Formula; Space group; System; Theory; Remark; Result; experimental value
Zn2SnCdTe4; No. 12; +2% isotropic strain within the (010) plane; BLYP; -; DOS within ~0.2 eV of E_F 0.168 states/eV per atom; -
Zr3Sc3Ru2Pt4; I4/mmm; -; PBEsol; -; mean atomic volume 17.3 Å³ per atom; -
Mg4Hg2Te3S3; P1; -; PBEsol; doubtful; ε(0) 11.1; -
Sn3NiLa2; No. 25; -; BEEF-vdW; -; DOS within ~0.2 eV of E_F 0.533 states/eV per atom; -
Ga3NPSb; No. 156; +0.75% [0001]/[11-20] shear strain; PET-OMat-S (machine-learned potential); without LO-TO splitting; highest optical phonon frequency at Γ 518 cm⁻¹; -
Cu4AuCa; No. 216; -; vdW-DF2; doubtful: it includes the strain energy of another functional's geometry; formation energy from the elements -0.24 eV atom⁻¹; -
CuMgKSe2; No. 13; pressure: 6 GPa; r2SCAN; doubtful: two programs disagree under PBEsol; lowest q = 0 optical phonon frequency ν_opt (minus sign if imaginary) -48.95 cm⁻¹; -
ordered In0.5Ga0.5S; No. 160; +1% strain along the [0001] axis, no transverse cell relaxation; HSE06+D3(BJ); without LO-TO splitting; highest optical phonon frequency at Γ 350 cm⁻¹; -
Al2In2NP3; No. 156; -; PBEsol; without LO-TO splitting; highest optical phonon frequency at Γ 515 cm⁻¹; -
WRu4Al3; I4/mmm; -; PBEsol; -; calculated E_gap 0.00 eV; -
GaLiSTe; No. 9; -; RS-DDH; -; calculated E_gap 3.28 eV; -
IrCa2H5; No. 107; -; MACE-MPA-0 (machine-learned potential); -; lowest q = 0 optical phonon frequency ν_opt (minus sign if imaginary) 133.9 cm⁻¹; -
InBiCl6; P312; -; HSE06+D3; -; calculated E_g (direct) 4.741 eV; -
Al3Cu2Mo3; No. 156; constrained to the Ta3Cu2Al3 lattice; r2SCAN; -; calculated E_gap 0.00 eV; -
MgCa3PAsI2; No. 6; -; PBEsol; -; "average distance between Ca and its 3 nearest neighbours 2.865 Å; average distance between Mg and its 3 nearest neighbours 2.587 Å"; -
Cd4Mg2S3Se3; No. 156; under biaxial strain of +2% in the (0001) plane, other dimensions fixed; r2SCAN+D3(BJ)-ATM; -; calculated E_gap 1.54 eV; -
Ga4InAs3Sb2; No. 160; -; r2SCAN; -; DOS within ~0.2 eV of E_F 0.021 states/eV per atom; -
GaCdZr4; No. 97; uniaxial strain ∥ [110]: -1%; MACE-MPA-0 (machine-learned potential); -; lowest q = 0 optical phonon frequency ν_opt (minus sign if imaginary) 51.02 cm⁻¹; -
GaIn2P3; No. 119; -0.75% isotropic strain within the (001) plane; PET-OMAD-S (machine-learned potential); -; "average lattice thermal conductivity at 300 K 35.72 W/m-K; phonon thermal conductivity κ_ph in the plane normal to c at 300 K 39.36 W/m-K; lattice thermal conductivity (κ_xx + κ_yy + κ_zz)/3 at 300 K with one isotope per element 36.47 W/m-K"; -
InZn3AgS5; No. 1; pressure: 1 GPa; DSH; -; calculated E_gap 3.03 eV; -
SnCdNa2O4; No. 82; -; r2SCAN; -; ε(0) 6.5; -
InGaAl2N4; P3m1; -; PBEsol; -; calculated E_g (direct) 1.112 eV; -
33R-SiC; -; -; r2SCAN; -; ε(0) 9.9; SiC (cubic): static permittivity = 9.72 (298 K, from infrared)
orthorhombic CrB; -; +1.5% [001]/[010] shear strain; SCAN; -; "DOS within ~0.2 eV of E_F 0.595 states/eV per atom; mean Fermi velocity ⟨v_F⟩ 3.625 10⁵ m/s; E_strain 1.318 meV atom⁻¹; shearing stress (τ) 3.476 GPa"; -